DFT results

Crystal  Case  Method  Remark  ε(+2/+1) − E_VBM of bixbyite In2O3 [eV]  ε(+1/0) − E_VBM of bixbyite In2O3 [eV]
an O vacancy with added N near the interface of amorphous Al2O3 on bixbyite In2O3(001)  1.2 Å into the amorphous Al2O3 from interface 1  TASK  one site in one model; a metastable level in HSE06; the same calculation in HSE06 missed its lab check  1.60  0.82